Computed values

- 0.5 ML O(3-fold hollow)/Mo(110)-(2×1), surface Mo atom (bonded to O and 10 Mo, and to Cl of the adsorbate; 1.1 Å below the adsorbate-free surface's top heavy atom; one of 2 alike) beside reacted BCl3 (split into BCl2 (on Mo and O) and Cl (on Mo)), coverage = 0.89/nm2: r2SCAN on r2SCAN+rVV10 geometries (remark: other products may be lower) Bader charge of Mo (ground state) 0.49 e, Bader charge of Mo (with the core hole, counting its charge) 0.05 e, range of the initial-state Mo 3d5/2 shifts over the like atoms (highest less lowest) 0.12 eV